DFT results

At the HSE06 level, rhombohedral In3ScO6 (space group R-3, No. 148) (+5.4% shear strain between [11-20] and [0001]) shows a calculated band gap of 3.3 eV.
At the LDA level, rhombohedral Fe4CoGa2 (space group R-3m, No. 166) shows a volume per atom of 11 Å3/atom.
According to PET-OMat-S (machine-learned potential), rhombohedral Ti2Cr2C3 (space group R-3m, No. 166) has an E_f of -0.2 eV atom⁻¹.
According to rSCAN, In2TeSe (space group P-6m2) (remark: doubtful: it includes the strain energy of another functional's geometry) has an E_f of -0.6 eV atom⁻¹.
At the LDA level, 6R-tantalum disulphide (space group R3m, No. 160) (+3.6% shear strain between [11-20] and [0001]) shows a DOS near E_F (about ±0.2 eV) of 0.595 states/eV per atom.
At the HSE06 level, orthorhombic Zr3Rh2PdAlIn2 (space group Amm2, No. 38) (-1% biaxial strain in the (001) plane) shows a DOS near E_F (about ±0.2 eV) of 0.348 states/eV per atom, a strain energy per atom of 2.382 meV/atom and a ⟨σ_∥⟩ (tension positive) of -2.052 GPa.
At the r2SCAN+rVV10 level, monoclinic SnGeSTe (space group Pm, No. 6) (-3% uniaxial strain along [010]) shows a distance from Te to its farthest first-shell neighbor of 2.897 Å and an average lateral strain of 1.306 %.
According to PBEsol, CsLaCdSe3 (space group Cmcm) has a hole effective mass m_h* harmonically averaged over directions of 0.604 m₀.
According to HISS, orthorhombic CF3I (space group Cmce, No. 64) (at 1 GPa) has a conduction-band effective mass of 5.24 m₀.
At the r2SCAN0 level, monoclinic Sn2Ge2SeTe3 (space group Pm, No. 6) (-1.6% uniaxial strain along [010]) shows a calculated band gap of 1.5 eV.
According to DD-r2SCANH, rhombohedral CsBrF2 (space group R-3m, No. 166) (on the lattice of CsClF2) has a calculated minimum vertical band gap of 7.883 eV.
At the PET-OMAD-S (machine-learned potential) level, tetragonal Al4As3Sb (space group P-4m2, No. 115) shows a c44 of 43.86 GPa, a Poisson's ratio ν_H in the Hill approximation of 0.270, an empirical Vickers hardness estimate of 5.023 GPa, a longitudinal wave velocity of the polycrystalline aggregate of 5.224 km/s, a speed of sound (shear waves, polycrystal) of 2.931 km/s and a θ_D from elastic constants of 335.0 K.